r²SCAN predicts that Nb_Si at the vacancy-type Frank partial in cubic Si (space group Fd-3m) (Burgers vector 1/3⟨111⟩, line along ⟨110⟩, fault plane (111), core structure: 5/7 ring, with every atom fourfold, one defect per 15.4 Å of line) (remark: not checked against measurements) has a bulk defect level (+1/0) above Ev of 0.21 eV and a bulk defect level (0/-1) above Ev of 0.39 eV.
HSE06 on r2SCAN geometries gives Ga_As at the As core of the 90° Shockley partial dislocation in cubic GaAs (space group F-43m) (Burgers vector 1/6⟨112⟩, line along ⟨110⟩, glide plane (111), core structure: glide set, with the double-period reconstruction, one defect per 16.0 Å of line) (remark: not checked against measurements; includes the potential of a charged line, which depends on the cell) a (-1/-2) transition level above the bulk valence band maximum for the defect at the dislocation core of 0.52 eV.